Simulation summary

When Hf5Sn2 in Cmcm, orthorhombic is calculated with DFT (r2SCAN), the width of the hyperbolic range of photon energy is 0.00 eV, the chroma C* is 3, the lightness L* is 77, the redness a* is -1, the yellowness b* is 3 and the least plasma energy over polarisations is 1.49 eV.
When HfCu6Al6 in Immm, orthorhombic is calculated with DFT (r2SCAN), the width of the hyperbolic range of photon energy is 0.00 eV, the chroma C* is 2, the lightness L* is 80, the redness a* is 1, the yellowness b* is 2 and the least plasma energy over polarisations is 4.74 eV.
When Ti2NbPd in P4/mmm is calculated with r2SCAN+rVV10, the width of the hyperbolic range of photon energy is 0.00 eV, the chroma C* is 10, the lightness L* is 82.6, the redness a* is -1, the yellowness b* is 10 and the least plasma energy over polarisations is 4.01 eV.
When BaZn2Sn2 in P4/nmm is calculated with DFT (r2SCAN), the width of the hyperbolic range of photon energy is 0.31 eV, the chroma C* is 3, the lightness L* is 79, the redness a* is -2, the yellowness b* is -3 and the least plasma energy over polarisations is 1.90 eV.